DFT results

Compound; System; Method; Remark; Result
interstitial O2 molecule in a-InGaZnO of composition In:Ga:Zn = 2:1:1; at a site beside a void where it rests at charge 0 as a triplet O2 molecule, with O bonded to In at 2.61 Å, and O bonded to Zn at 2.30 Å, Fermi level at the conduction band minimum, against O2 gas; r2SCAN meta-GGA; "a learned potential made the glass; not checked against measurements, and a related check on crystals missed; without dispersion; one site in one model; includes a lasting rearrangement of the glass"; "formation energy (charge -1) 0.39 eV; formation energy (charge -2) -0.15 eV"
RuCl_ads on ruthenium (0001); -; RPBE//rev-vdW-DF2; the same calculation in rev-vdW-DF2 missed its lab check; formation energy (against Ru(s), HCl(g) and H2(g)) -0.17 eV
an O vacancy near the interface of Al2O3 on 4H-SiC(0001); 3.1 Å into the amorphous Al2O3 from interface 2, the C face, (000-1), of 4H-SiC against Al2O3, at a site bonded to 3 Al, Fermi level at the VBM of 4H-SiC, against O2 molecules; HSE06 hybrid DFT; "one site in one model; not checked against measurements"; formation energy (charge +1) 3.93 eV
interstitial F in amorphous In-Ga oxide (In:Ga = 1:1); at a site where it rests at charge -1 as a fluoride ion, with F bonded to In at 2.17 Å, In at 2.18 Å, In at 2.24 Å, Fermi level at the conduction band minimum, against ½F2; r2SCAN meta-GGA; "a learned potential made the glass; not checked against measurements; one site in one model"; formation energy (charge -1) -2.93 eV